Simulation summary

r2SCAN meta-GGA gives KYZrO4 [Pmc21, #26] a bulk modulus of 116 GPa. GGA-PBEsol gives Ca9ReO9 [P4/nmm, #129] a bulk modulus of 123 GPa.